DFT results

Q: What does DFT-r2SCAN give for the La2Rh2Pd (101) surface in P4/mbm, No. 127 (6.9 Å slab)?
A: The mean distance to the nearest neighbour is 2.600 Å, the distance between the film's outermost nuclei is 6.425 Å and the shortest distance between two atoms is 2.349 Å.

Q: What does DFT-PBEsol give for the ScFe4As2 (100) surface in P42/mnm, No. 136 (6.9 Å slab)?
A: The mean distance to the nearest neighbour is 2.360 Å, the distance between the film's outermost nuclei is 6.574 Å and the shortest distance between two atoms is 2.277 Å.

Task: estimate the DFT-HSE06 result for Pd6AgSb in P4/mmm, No. 123.
Answer: density of states within about 0.4 eV of the Fermi level 0.492 states/eV per atom

Q: What does DFT-PBEsol give for Rb6TeSe5 in P31m, No. 157?
A: The highest zone-centre vibration of the computed cell is 246.6 cm⁻¹.